First-principles data

Q: What does DD-PBE0 on HSE06 geometries give for Ti on Al's site next to Y on Al's site in wurtzite AlN in P63mc (charge 0, spin 1/2, about Cs symmetry, nucleus: Al with 4 N at 1.88 to 1.92 Å, 2.99 Å from the atom with the most spin) (remark: the isotropic part lacks core polarization)?
A: The ²⁷Al isotropic hyperfine coupling constant is 21.3 MHz and the axial part b of the aluminum-27 hyperfine interaction (A∥ = A_iso + 2b) is 0.83 MHz.